InAg$_3$O$_2$ in Cmce, no. 64, (100)-plane biaxial strain: -1.5% by PET-OMat-S (machine-learned potential) (remark: doubtful: it relaxed to a cell whose proportions differ from the given one's by over 8%) -> energy relative to the unstrained cell 0.839 meV/atom, mean in-plane stress, positive in tension -0.356 GPa
NbOS, nanosheet, under an in-plane biaxial strain of +2.4% by PET-OMat-S (machine-learned potential) -> energy relative to the unstrained cell 19.04 meV/atom, mean in-plane stress, positive in tension 4.359 N/m